First-principles data

monoclinic hafnium(IV) oxide, tin-vacancy pair (Sn_Hf–V_O), -1 charge state, spin-1/2, at the O site with 3 Hf neighbors at an average distance of 2.08 Å, near-C1 symmetry / HSE06 hybrid DFT / total net spin on hafnium atoms: 0.28 electrons / total net spin on oxygen atoms: 0.34 electrons / total net spin on tin atoms: 0.38 electrons